Simulation summary

Compound  Space group  System  Functional  Remark  Result
Ga(OH)2(H2O)–AsH2 + H2O (aqueous Ga–As cleavage, GaAs cluster model)  -  1 further explicit water, in pure water, hydrolysis  ωB97M-V/SMD//B3LYP-D4  this method missed its lab check; the metal has fewer neighbors than in many solids, so may react far more easily than its film; the metal may hold too few waters; ωB97M-V's barriers on metals are below measured ones  Gibbs free energy of activation ΔG‡ at 25 °C for the greatest climb from the reactants or any previously reached minimum 83.4 kJ/mol; log10 of the per-bond transition state theory rate in s⁻¹ at 25 °C in pure H2O -1.8
wurtzite GaN with La on 8.33% of the cation sites  -  (0001) film at +2% biaxial strain, one quasi-random Ga44La4N48 cell, lowest unconstrained path found for polarization reversal in 48 formula units  r2SCAN+rVV10  -  volume per cation site (TS) 24.96 Å^3; c/a ratio at the saddle point 1.585; calculated band-gap energy (at the transition state) 1.72 eV
Cu_1 on Co(10-10)  -  -  transition-state theory on RPBE  the same calculation in r2SCAN+rVV10 missed its lab check on barriers  rate constant k_hop(25 °C) per path, second easiest direction 6.0 s⁻¹; rate constant k_hop(100 °C) per path, second easiest direction 1200 s⁻¹; rate constant k_hop(250 °C) per path, second easiest direction 520000 s⁻¹; rate constant k_hop(400 °C) per path, second easiest direction 1.5e+07 s⁻¹
AlMe2Cl adsorbed on fluorinated rutile GeO2(110), with 5.6 terminal F and 5.6 bridging F per nm²  -  molecular adsorbate, areal density 0.93 nm⁻²  r2SCAN+rVV10  the gap nearly closes, so it's sensitive to the cell and method; at best metastable, as a reacted form is lower in r2SCAN+rVV10  nonlocal dispersion contribution to the adsorption energy -0.32 eV
gas-phase dissociative ionization e⁻ + Al(iPr)Cl → AlCl + iPr⁺ + 2 e⁻  -  -  PBE0-D3(BJ)//ωB97X-D3(BJ)  not checked against measurements  Eth (thermochemical, 0 K) 8.49 eV
B19 WIr  Pmma  -  TASK  not checked against measurements  Sharvin conductance per unit area through the (001) plane 0.803 ×10¹⁵ S/m²; Sharvin conductance per unit area through the (100) plane 1.02 ×10¹⁵ S/m²; Sharvin conductance per unit area through the (010) plane 1.01 ×10¹⁵ S/m²; Sharvin conductance per unit area through the (110) plane 1.06 ×10¹⁵ S/m²; Sharvin conductance per unit area through the (101) plane 0.966 ×10¹⁵ S/m²; Sharvin conductance per unit area through the (011) plane 1.00 ×10¹⁵ S/m²
pristine surface of amorphous InGaZnO4  -  surface In atom (bonded to 4 O, and to N of the adsorbate; 1.1 Å below the adsorbate-free surface's top heavy atom) beside intact adsorbed Hf(NMe2)4, at a coverage of 0.86/nm²  r2SCAN ΔSCF on r2SCAN+rVV10 geometries  its lab check passed, but had no case like this; one small patch, and a learned potential made the glass; partly dissociated, with a bond stretched by over 18%; its calibration, in a metal, may not carry over  In 3d5/2 binding energy (referenced to the vacuum level of the adsorbate-free surface, calibrated to one measured line) 450.20 eV
Cu  Fm-3m, No. 225  uniaxial strain ⊥ (100), zero transverse strain  r2SCAN  past the first instability in r2SCAN  min. phonon freq. (18% tensile strain, small-supercell q-points, excl. Γ acoustic modes, imaginary if < 0) 1.30 THz; min. phonon freq. (21% tensile strain, small-supercell q-points, excl. Γ acoustic modes, imaginary if < 0) 0.81 THz; min. phonon freq. (27% tensile strain, small-supercell q-points, excl. Γ acoustic modes, imaginary if < 0) -1.21 THz
B-doped silica glass with B/Si = 4/15 (simulated as Si30B8O72)  -  reaction Si-O + HF → Si-F + H-O of one molecule with one Si-O bond, single typical site, bond length 1.63 Å, target Si coordination: 4 O, leaving O coordination: 2 Si, bond angle at O: 126°, evaluated for the reaction product  r2SCAN+rVV10  the glass is a bond-switching model  Si···O separation of the attacked centre and the leaving atom 3.00 Å; d(Si–F) between the attacked atom and the F from the molecule 1.61 Å; distance d(F–H) between the molecule's F and the H being transferred 2.16 Å; internuclear distance r from the migrating H to the leaving-group O 0.96 Å
amorphous SiO2 with 4.1×10¹⁴ OH/cm²  -  inhibitor layer of hexanethiol (bound by HexSH + OH* → C6H13S* + H2O), 1.45 nm² periodic slab model  rev-vdW-DF2//r2SCAN+rVV10  r2SCAN+rVV10 missed its lab check on layers' densities and losses; one patch of a glass that a learned potential made; the full layer is unfavourable at 200 °C and 100 Pa; the slab has a lower form; this layer may not form  coverage-dependent reaction energy per added molecule (2.8 to 3.4 molecules per nm²) 0.33 eV; coverage-dependent reaction energy per added molecule (3.4 to 4.1 molecules per nm²) 0.94 eV
amorphous Ga-Zn-O with Ga:Zn = 1:1  -  O atom (bonded to 3 Ga; 2.62 Å from the defect) at an O vacancy holding one H (charge +1; as H on metal; the missing O was bonded to 3 Ga; nearest metals Ga at 1.7 Å, Ga at 2.0 Å, Ga at 2.7 Å, Zn at 3.2 Å and Zn at 3.2 Å)  HSE06 on r2SCAN geometries  such values missed their lab check; a learned potential made the glass  ¹⁷O quadrupole coupling C_Q (eQV_zz/h) 6.20 MHz
reaction Ti(CH3CH(CH3)O)2* + H* → Ti(CH3CH(CH3)O)* + CH3CH(CH3)OH* on Si-terminated C49-TiSi2(021) (axes a < c < b)  -  -  rev-vdW-DF2  this method missed its lab check; the surface itself rearranges; only an estimate, as no saddle converged  E_act vs. separately adsorbed reactants 1.60 eV
dissociation of Ir(cyclo[C(CHCH3)CHCHCHCH])(COD)* into Ir(COD)* and cyclo[C(CHCH3)CHCHCHCH]* on the Ir(211) surface  -  cod: 1,5-cyclooctadiene  RPBE//rev-vdW-DF2  this method puts whole depositions too far uphill  reaction energy with each species adsorbed separately -1.53 eV
Si(110), with one H on each top Si atom  -  etch step (*Si)(*SiH)2Si(OH) + HF(g) → (*Si)(*SiH)SiF(OH) + *SiH2 (HF breaking the Si-Si chain bond), 1.25 nm² cell  HSE06-D3(BJ)//r2SCAN+rVV10 with a ωB97M-V cluster correction  r2SCAN+rVV10 missed its lab check on barriers  Ea (from the adsorbed state) 2.06 eV; barrier height relative to the separated reactants 1.64 eV; Ea,rev 1.96 eV
CCC* on Mo(111)  -  -  RPBE//rev-vdW-DF2  the same calculation in rev-vdW-DF2 missed its lab check; some starts fell apart, so it may be short-lived  formation energy referenced to gas-phase CH4 and H2 4.74 eV
gaseous SiFBrI2  -  name: bromofluorodiiodosilane  B2GP-PLYP-D3(BJ)//ωB97X-D3(BJ)  -  vertical ionization energy 9.69 eV; adiabatic ionisation energy 9.46 eV
reaction Al(acac)(CH3)* → Al(acac)* + CH3* on Al/Ir-terminated IrAl(110)  -  acac: acetylacetonate  r2SCAN+rVV10//rev-vdW-DF2  this method puts whole depositions too far uphill  reaction energy with each species adsorbed separately 0.27 eV
CH2CCHCCH2 adsorbate on PtSi(011) with Si termination, indexed with axes b < a < c  -  -  r2SCAN+rVV10//rev-vdW-DF2  the same calculation in rev-vdW-DF2 missed its lab check  formation energy referenced to gas-phase CH4 and H2 6.01 eV
amorphous HfO2 with 6.7×10¹⁴ OH/cm²  -  H2O adsorbed on a full inhibitor layer of acetylacetone (enol) (bound by Hacac + OH* → C5H7O2* + H2O; 3.3 per nm²), 1.19 nm² periodic slab model  ωB97M-V//r2SCAN+rVV10  r2SCAN+rVV10 missed its lab check on layers' densities and losses; one patch of a glass that a learned potential made  molecular ΔE_ads (negative for binding) -0.91 eV
amorphous In-Ga-Zn-O (In:Ga:Zn = 1:1:2)  -  O atom (bonded to 3 In and 1 Zn at 2.03 to 2.33 Å), quenched sample no. 4, free of defects  r2SCAN  such values missed their lab check; a learned potential made the glass  ¹⁷O quadrupole coupling C_Q (eQV_zz/h) -3.41 MHz; quadrupolar asymmetry parameter ηQ 0.75
transition state of the gas-phase abstraction Ru(C2H5)Cp(CO)2 + NH2 → Ru(CH3CH)Cp(CO)2 + NH3  -  along the doublet reaction coordinate  ωB97X-D3(BJ)  -  interatomic distance R(C-H) of the cleaving bond 1.25 Å; Mayer bond order for the C-H bond being cleaved 0.59; d(N–H) of the forming bond 1.37 Å; Mayer bond order between the bond-forming N and H atoms 0.47
Ca5Au4  P2_1/c, No. 14  structure optimized with r2SCAN, axes chosen so that b > a > c  LAK + Boltzmann transport with a constant mean free path  not checked against measurements  [ρ(B) − ρ(0)]/ρ(0) (orbital, B ⊥ J, mean of three axes, Bλ = 100 T nm) 4.7 %; [ρ(B) − ρ(0)]/ρ(0) (orbital, B ⊥ J, mean of three axes, Bλ = 1000 T nm) 92 %; orbital magnetoresistance with field parallel to current (average of three axes, B times mean free path = 100 T nm) 2.9 %; orbital magnetoresistance with field parallel to current (average of three axes, B times mean free path = 1000 T nm) 38 %
amorphous In-Ga-Zn-O (In:Ga:Zn = 5:1:3)  -  Ga atom (bonded to 4 O; 3.35 Å from the defect) at an O vacancy holding one H (charge +1; as H on metal; the missing O was bonded to 1 Ga and 2 Zn; nearest metals Ga at 1.9 Å, Zn at 2.0 Å, Zn at 2.3 Å, In at 3.0 Å and Ga at 3.4 Å)  r2SCAN  such values missed their lab check; a learned potential made the glass  ⁷¹Ga quadrupolar coupling constant C_Q 18.6 MHz; quadrupolar asymmetry parameter ηQ 0.10
Al(N(CH3)2)2(acac)* dissociation into Al(N(CH3)2)2* and acac* on Al/Sc-terminated Al3Sc(111)  -  acac: acetylacetonate  harmonic transition-state theory on r2SCAN+rVV10//rev-vdW-DF2  the same calculation in rev-vdW-DF2 missed its lab check on barriers; DFT didn't follow the whole path  log10 k_fwd (s⁻¹) at 200 °C 2.8; log10 k_fwd (s⁻¹) at 300 °C 4.6; log10 k_fwd (s⁻¹) at 400 °C 5.9; log10 of the site-normalized backward rate constant in s⁻¹ at unit coverages, 300 °C 4.0; reactive sticking coefficient at 300 °C (log10) 0.0
amorphous In-Ga-Zn-O (In:Ga:Zn = 2:1:2)  -  In atom (bonded to 6 O at 2.07 to 2.49 Å), quenched sample no. 3, free of defects  HSE06 on r2SCAN geometries  such values missed their lab check, which had only other elements; a learned potential made the glass  quadrupole coupling constant C_Q of ¹¹⁵In -272 MHz
interstitial H in amorphous In-Ga oxide (In:Ga = 2:1)  -  180-atom sample no. 7  HISS  a learned potential made the glass; the activation energy is too high, to judge by measurements  effective long-range hopping barrier with the deepest site as energy zero, charge +1 1.71 eV
hydroxylated α-Al2O3(0001) surface with 15.3 bridging OH groups per nm²  -  band of the Mo-O stretch of O bonded to two Al and Mo (mixed with the skeletal bend at Al bonded to six O; one mode per cell) at the reacting site after the step O-H* + MoOCl4 → O-MoOCl3* + HCl, slab model with a cell area of 1.4 nm²  PBEsol  not checked against measurements; the product may have lower forms; less sure, as it couples to atoms that were held  IR band intensity per simulation cell (electric field along the surface normal) 89 km/mol
the aqueous conversion of [Bi(C5H7O2)(H2O)6]²⁺ (square antiprismatic, singlet, ligand bound by 2 carbonyl O) to [Bi(C5H7O2)(H2O)5]²⁺ (pentagonal bipyramidal, singlet, ligand bound by 2 carbonyl O)  -  balanced by liquid water; ligand, in any protonation state: acetylacetonate  LC-ωPBE-D3(BJ)/SMD//B3LYP-D4 with no outer waters  not checked against measurements  standard Gibbs free energy change at 25 °C -7.1 kJ/mol
ZrTiAs  I4/mmm, No. 139  r2SCAN-relaxed structure  r2SCAN + Boltzmann transport with a constant mean free path  this method missed its lab check; so anisotropic that a polycrystal's value can lie far from the mean  Hall carrier density at 295 K from the absolute value of the average Hall coefficient 0.718 ×10²² cm⁻³; Hall mobility per nanometre of carrier mean free path (T = 295 K) 4.95 cm² V⁻¹ s⁻¹
a 6-atom Rh cluster on monolayer 1T-SnS2  -  lowest form found, unreacted with the surface  r2SCAN+rVV10  this method missed its lab check; a much lower form may have been missed; a larger cell may hold a lower, longer shape; rests on an intact structure that is metastable against reacting with the surface  binding energy of one atom to the rest of the adsorbed cluster, relative to an isolated adatom (positive if bound) -0.17 eV
free-standing (-111) slab of monoclinic (P21/c) HfO2 with 6 cation layers  -  bare, doped with 1 Si for Hf per 44 Å² cell, dopants in the outermost cation layer  PBEsol on r2SCAN+rVV10 geometries  not checked against measurements  energy of solution of silicon from α-cristobalite, releasing monoclinic HfO2 1.010 eV per Si; doping-induced change in the vacuum level difference (dopant-side surface minus opposite surface) 0.71 eV
Os  P6_3/mmc, No. 194  free-standing 0.95 nm diameter [10-10] nanowire, 24 atoms/cell  r2SCAN  -  fraction of bulk bonds broken in the ideal cut (bond cutoff 3.21 Å) 27 %; undercoordinated atom fraction (as cut, before relaxation) 75 %